DFT results

HSE06+D3(BJ) run on Hg2 S1 Se3 Te2 (space group Cm), (001) in-plane biaxial strain of +1.5% finished: volume = 25.9 Å^3/atom